Calculated properties

Formula & Space group & Case & Theory & Result \\
\hline
orthorhombic Ba2 Ca1 Hf3 O9 & Amm2 & ε_[100] = +2.4%, uniaxial & rVV10 & calculated smallest direct gap 3.909 eV \\
δ-Al3Ni2 & P-3m1 & - & DFT (PBE) & near-Fermi-level density of states (DOS, window half-width ≈ 0.2 eV) 0.266 states/eV per atom \\
CuAu-I GaAlAs2 & - & - & PET-OMAD-S (machine-learned potential) & θD^el 333.4 K \\
rhombohedral O2 Sn1 & R32 & - & PET-OMAD-S (machine-learned potential) & minimum optical phonon frequency ω_min at the Γ point (imaginary modes negative) -33.62 cm-1 \\